Simulation summary

r2SCAN+rVV10 run on isolated W adatom at a close-packed step edge of Cu(100) (remark: this method missed its lab check on metal adatoms; the adatom is metastable, as it's lower once it enters or rearranges the surface; functionals disagree on its spin) finished: adsorption energy of the adatom attached to the step from the lower terrace, free-atom reference (negative = bound) = -4.313 eV